Computed values

We ran PBEsol on the Σ43 (335)[1-10] symmetric tilt grain boundary in bcc Mo (remark: not checked against measurements) and found that its ideal work of separation is 5.13 J/m².
We ran r2SCAN on the Σ37 (750)[001] symmetric tilt grain boundary in fcc Al (remark: not checked against measurements) and found that its ideal work of separation is 1.75 J/m².
We ran r2SCAN on the fcc Rh(111) junction with an Si areal density of 3.6 × 10¹⁸ m⁻² between the two Rh leads (bottom layer named first, in-plane close-packed rows parallel, upper lead aligned with lower lead) (remark: this method missed its lab check; an idealized interface; it has moments that may be an artifact; a lower structure may exist) and found that its smallest work of separation among the possible fracture planes is 4.18 J/m².
We ran r2SCAN on the Σ41 (443)[1-10] symmetric tilt grain boundary in fcc Ir (remark: not checked against measurements; a lower structure may exist; the cut leaves faces that lie above the crystal's plain ones) and found that its ideal work of separation is 4.82 J/m².
When the Σ51 (1 1 10)[1-10] symmetric tilt grain boundary in bcc W is calculated with r2SCAN (remark: not checked against measurements), the ideal work of separation is 6.17 J/m².
When the Σ17(410)[001] symmetric tilt grain boundary of fcc copper is calculated with r2SCAN (remark: not checked against measurements), the ideal work of separation is 2.79 J/m².